crystal	case	theory	remark	out-of-plane IR intensity per cell [km/mol]
amorphous SiO₂ surface with 4.1 OH groups per nm²	band of the rock of CH3 bonded to C (mixed with the N-C stretch of CH2 bonded to C and N; C-C stretch of CH3 bonded to C; the 2nd highest in wavenumber of 3 such; one mode per cell) at the reacting site before the step O-H* + O-Hf(NEtMe)3* → (O)2Hf(NEtMe)2* + HNEtMe (earlier: Hf(NEtMe)4 binds at O-H and loses NEtMe as HNEtMe), 1.5 nm² cell	PBEsol	not checked against measurements; one small patch, and a learned potential made the glass	4.0